DFT results

When CsAuO (I4/mmm) is calculated with r²SCAN+rVV10, the electron density-of-states effective mass is 0.37 m0, the NC (300 K) is 5.7e+18 cm⁻³, the energy offset of the second conduction band from the first is 0.68 eV, the hole effective mass mp* is 6.2 m0, the hole DOS mass mdh is 12 m0 and the effective density of states for holes at T = 300 K is 1e+21 cm⁻³. We ran r²SCAN+rVV10 on C3H4N6O4 (Pna2_1) and found that its dNN(H–N) is 1.01 angstrom, its dNN(O–N) is 1.23 angstrom and its dNN(C–N) is 1.30 angstrom. We ran r2SCAN on Mn2Rh3Sn (Cmmm) and found that its formation energy per atom is -0.53 eV per atom. When BaCaEuSb2 (Cmc21) is calculated with r²SCAN+rVV10, the saturation magnetisation μ_0M_s is 0.44 T and the electron spin polarisation at εF is 100 %. We ran r²SCAN with spin–orbit coupling on C18H14Cl2PdS2 (P-1) and found that its bandgap (r2SCAN, SOC included) is 2.22 eV. We ran r2SCAN on Ti4GaC2Sb (P-6m2) and found that its Ti 3d PDOS at EF (states/eV/Ti atom) is 0.56, its Ga 4s PDOS at EF (states/eV/Ga atom) is 0.018, its Ga 4p PDOS at EF (states/eV/Ga atom) is 0.12, its C 2p PDOS at EF (states/eV/C atom) is 0.042, its Sb 5s PDOS at EF (states/eV/Sb atom) is 0.020 and its Sb 5p PDOS at EF (states/eV/Sb atom) is 0.38. When Lu5Ga3O (lutetium gallium oxide) (I4/mcm) is calculated with r2SCAN, the L* (CIELAB colour) is 80, the a* value is -2, the CIELAB b* is 11 and the metric chroma C*ab is 12. When RbTlSnS3 (Cmcm) is calculated with r²SCAN+rVV10 shifted to the HSE06 gap, the refractive index along the a axis at 589 nm is 2.56, the RI at 589 nm (along b) is 2.62 and the index of refraction along c at a wavelength of 589 nm is 2.58. We ran r2SCAN on Na3U2PuN6 (sodium uranium plutonium nitride) (C2/m) and found that its effective hole mass 23° away from the [101] direction is 23 m0. We ran r²SCAN+rVV10 on Br1 Cl3 Cs2 Sr1 (Immm) and found that its electron m* (∥ b) is 0.43 m0, its conduction-band effective mass along a is 0.43 m0 and its electron effective mass me* along the c direction is 0.49 m0. We ran r2SCAN on TiNiB3 (titanium nickel boride) (Cmcm) and found that its free-carrier plasma energy without interband screening is 3.42 eV, its minimum Drude plasma frequency over polarization directions is 3.26 eV, its energy of the lowest-lying plasmon is 23.56 eV, its solar-weighted absorptance of an optically thick sample is 46 %, its T_lum (film thickness 10 nm) is 20 % and its spectral width of the hyperbolic regime is 0.00 eV. When Ba4SrU3O12 (barium strontium uranium oxide) (C2) is calculated with r²SCAN+U, the saturation magnetisation μ_0M_s is 0.13 T. When C10H14N2O4Se (P21) is calculated with r²SCAN+rVV10, the mean C Bader volume is 7.5 Å3, the mean H Bader volume is 5.3 Å3, the mean O Bader volume is 16.3 Å3, the mean N Bader volume is 11.9 Å3 and the mean Se Bader volume is 30.6 Å3. When Ti4IrC2 (titanium iridium carbide) (Cmcm) is calculated with r2SCAN, the interband ε2 averaged over 800–2500 nm is 44. When AcIr3Ge2 (P6/mmm) is calculated with r2SCAN, the principal EFG component Vzz at the Ac site is 27.3 ×10²¹ V/m², the electric field gradient asymmetry η at the actinium nucleus is 0.00, the principal EFG component Vzz at the Ge site is -6.67 ×10²¹ V/m², the electric field gradient asymmetry η at the germanium nucleus is 0.00, the unsigned quadrupole coupling constant (QCC) of Ge is 31.6 MHz and the highest nuclear quadrupole resonance frequency of germanium is 5.27 MHz. When Ba3SrO4 (barium strontium oxide) (Cmmm) is calculated with r2SCAN, the electron m* (∥ b) is 0.46 m0, the electron effective mass me* along the c direction is 0.61 m0 and the conduction-band effective mass along a is 0.63 m0. We ran r²SCAN+rVV10 shifted to the HSE06 gap on As1 O4 P1 (P2_1/m) and found that its n(589 nm) at 33° from c is 1.75, its n (λ = 589 nm, E at 35° to a) is 1.84 and its RI at 589 nm (along b) is 1.93. When Ru5Sn7 (I4mm) is calculated with r2SCAN, the V/N is 19.6 Å3/atom. When TaNi14Si (tantalum nickel silicide) (P4/mmm) is calculated with r2SCAN, the n(Ta 5d) per atom summed over filled states is 4.1, the centre of gravity of the occupied Ta 5d states with respect to the Fermi energy is -3.69 eV, the n(Ni 3d) per atom summed over filled states is 8.8, the centre of gravity of the occupied Ni 3d states with respect to the Fermi energy is -2.25 eV, the n(Si 3p) per atom summed over filled states is 3.1 and the centre of gravity of the occupied Si 3p states with respect to the Fermi energy is -5.09 eV. When Rb2PdI2Cl2 (Pmm2) is calculated with r²SCAN+rVV10, the calculated band gap is 1.13 eV. When x-dicalcium silicate (P2_1/c) is calculated with r²SCAN shifted to the HSE06 gap, the direct absorption onset at α = 1 μm⁻¹ is 6.86 eV, the calculated offset of the absorption onset above the band gap is 0.73 eV, the direct absorption onset at α = 10 μm⁻¹ is 7.46 eV, the direct absorption coefficient at 589 nm is 0.00 per μm and the ideal solar cell efficiency for a 0.5 μm thick absorber with direct absorption only is 0.0 %. When RbOH·H2O (Cmc21) is calculated with r2SCAN, the V/N is 11.5 Å3/atom. When intermetallic V2Rh9Zn (P4/mmm) is calculated with r2SCAN, the V/N is 13.5 Å3/atom. When intermetallic Zr3RhIr2 (Immm) is calculated with r2SCAN, the Zr 4d PDOS at EF (states/eV/Zr atom) is 0.42, the Rh 4d PDOS at EF (states/eV/Rh atom) is 0.24 and the Ir 5d PDOS at EF (states/eV/Ir atom) is 0.27.